## orthorhombic GaFe4V3 (Pmmm)
PBEsol results
average volume per atom: 11.4 Å³/atom

## Mg10Ag12CdPb (C2/m)
HSE06 results
average volume per atom: 18.9 Å³/atom